{"compound": "Ca4O3", "space_group": "#215", "method": "DFT (LDA)", "atomic volume [A^3/atom]": 20.0}
{"compound": "MgCs2H4", "space_group": "#139", "method": "WC", "calculated band gap [eV]": 2.94}